{"formula": "Li4Mn3O8", "sg": "F222", "xc": "DFT-r2SCAN", "volume per atom [Å³ per atom]": 8.5}
{"formula": "Li4SbS2Br3", "sg": "C2/m", "xc": "r2SCAN+D4", "volume per atom [Å³ per atom]": 20.8}